single uncharged titanium atom in free space, most stable state found in spin-polarized calculations by scalar-relativistic MP2 -> net number of unpaired spins 2
single gas-phase pair of neutral O and V atoms, lowest electronic state found, head-on collision, vs. center-of-mass energy by scalar-relativistic Hartree-Fock (remark: not checked against measurements) -> distance of closest approach at 1000 eV 0.3661 Å, distance of closest approach at 3000 eV 0.226 Å
low-density a-InGaZnO<sub>4</sub> (ρ = 5.53 g/cm³), O atom (neighbours Ga at 1.80 Å (which has 3 O), Ga at 1.96 Å (4 O), Zn at 2.13 Å (5 O); 2.98 Å from the defect) at an O vacancy holding one H (charge -1; as H on metal; the missing O was bonded to 2 In, 1 Ga and 1 Zn; nearest metals Zn at 1.9 Å, Ga at 2.0 Å, In at 2.6 Å, In at 2.8 Å and Ga at 3.2 Å) by r2SCAN (remark: such values missed their lab check; a learned potential made the glass; metals trap two of the electrons, and in HSE06 such forms are almost never as stable as charge +1) -> ¹⁷O quadrupolar coupling constant C_Q 4.68 MHz, asymmetry parameter of the nuclear quadrupole interaction 0.76
clean Ru(0001), reaction HfI4 → HfI3* + I* at a full inhibitor layer of (dimethylamino)trimethylsilane (bound by SiMe3(NMe2) → SiC5H14N* + ½ H2; 1.9 per nm²), surface cell area 1.57 nm² by r2SCAN+rVV10 (remark: not checked against measurements; other bonds change too; the inhibitors move aside, over an unknown barrier) -> ΔE, separated reactants → adsorbed products -3.80 eV
single gas-phase pair of neutral He and Hf atoms, lowest electronic state found, relative to the separated-atom limit by scalar-relativistic CCSD(T) (remark: not checked against measurements; lacks spin-orbit coupling, which matters here) -> interaction potential at an internuclear distance of 2 Å 0.534 eV, interaction potential at an internuclear distance of 2.2 Å 0.401 eV, interaction potential at an internuclear distance of 2.4 Å 0.317 eV, interaction potential at an internuclear distance of 2.6 Å 0.252 eV, interaction potential at an internuclear distance of 2.8 Å 0.169 eV, interaction potential at an internuclear distance of 3 Å 0.109 eV
HF<sub>2</sub>⁻-mediated Si–O bond scission in the SiO<sub>2</sub> model cluster Si(OSiH<sub>3</sub>)(OH)<sub>2</sub>-OSiH<sub>3</sub> in water, microsolvated by 3 extra waters, 1 mol/L etchant, associative route by ωB97M-V/C-PCM//B3LYP-D4 (remark: this method missed its lab check) -> ΔG of the reactant complex vs. separated reactants (25 °C) 12.4 kJ mol⁻¹, ΔG<sub>TS1</sub> referenced to the separate reactants (Si–F bond making and H transfer, T = 25 °C) 50.9 kJ mol⁻¹, ΔG of the first intermediate (adduct) vs. separated reactants at 25 °C 35.8 kJ mol⁻¹, second-intermediate free energy referenced to the free reactants (adduct, 25 °C) 38.6 kJ mol⁻¹, Gibbs free energy of TS3 (Si-O bond cleavage) relative to the separated reactants at 25 °C 40.1 kJ mol⁻¹, Gibbs free energy of the product complex relative to the separated reactants at 25 °C 17.2 kJ mol⁻¹
bare Cu(111), reaction [C6H6N]* + TaCl5 → Cl* + [C6H6N]TaCl4 at a full inhibitor layer of aniline (bound by aniline → C6H6N* + ½ H2; 5.4 per nm²), 1.48 nm² cell by r2SCAN+rVV10 (remark: not checked against measurements; a lower path may exist; an inhibitor lifts off the surface, over an unknown barrier; the top may be a constrained point on the way into the layer) -> saddle-point energy relative to the isolated reactants 6.01 eV
Si<sub>2</sub>H<sub>6</sub> on α-cristobalite SiO<sub>2</sub>(101) with 2.4 trimethylsiloxy and 2.4 OH groups per nm², molecular adsorption, coverage 0.61 nm⁻² by r2SCAN+rVV10 (remark: one of several forms of this termination) -> vacuum energy level shift on adsorption 0.10 eV